| Formula | Space group | Theory | Result |
|---|---|---|---|
| HfMoN | P4/nmm, No. 129 | r²SCAN | cell volume per atom 13.1 Å³ per atom |
| KCrSe2 | Fd-3m, No. 227 | r2SCAN+rVV10 | crystallographic density Dx 4.53 g/cm3; energy relative to competing phases 82 meV per atom; cohesive energy per atom 3.57 eV/atom |